DFT results

[DFT-r2SCAN] alpha-silicon nitride, Ta_Si, substitutional on Wyckoff letter c (multiplicity 6), nitrogen coordination number 4, mean neighbour distance 1.74 Å: r_min(Ta–N), charge state q = +1 = 1.92 angstrom, Δr(Ta) from the lattice site, q = +1 = 0.11 angstrom, r_min(Ta–N), charge state q = 0 = 1.96 angstrom, Δr(Ta) from the lattice site, q = 0 = 0.15 angstrom, r_min(Ta–N), charge state q = -1 = 2.00 angstrom, Δr(Ta) from the lattice site, q = -1 = 0.31 angstrom
[DFT-HSE06] h-BN in P63/mmc, Ta on B's site: r_min(Ta–N), charge state q = +2 = 1.86 angstrom, Δr(Ta) from the lattice site, q = +2 = 1.08 angstrom, r_min(Ta–N), charge state q = +1 = 1.90 angstrom, Δr(Ta) from the lattice site, q = +1 = 1.15 angstrom, r_min(Ta–N), charge state q = 0 = 1.95 angstrom, Δr(Ta) from the lattice site, q = 0 = 1.27 angstrom
[DFT-HSE06] InAl7N8 in Cm, Ta_Al, ordered alloy, Wyckoff position 4b, coordinated by 4 N at an average distance of 1.90 Å: r_min(Ta–N), charge state q = +2 = 1.92 angstrom, Δr(Ta) from the lattice site, q = +2 = 0.06 angstrom, r_min(Ta–N), charge state q = +1 = 1.96 angstrom, Δr(Ta) from the lattice site, q = +1 = 0.19 angstrom, r_min(Ta–N), charge state q = 0 = 2.05 angstrom, Δr(Ta) from the lattice site, q = 0 = 0.25 angstrom
[DFT-r2SCAN] YAl3N4 in Cm, Ta_Al, alloy with ordered site occupancy, 2a crystallographic site with 4 adjacent nitrogen atoms, 1.95 Å away on average: r_min(Ta–N), charge state q = +2 = 1.92 angstrom, Δr(Ta) from the lattice site, q = +2 = 0.07 angstrom, r_min(Ta–N), charge state q = +1 = 1.95 angstrom, Δr(Ta) from the lattice site, q = +1 = 0.16 angstrom, r_min(Ta–N), charge state q = 0 = 1.95 angstrom, Δr(Ta) from the lattice site, q = 0 = 0.24 angstrom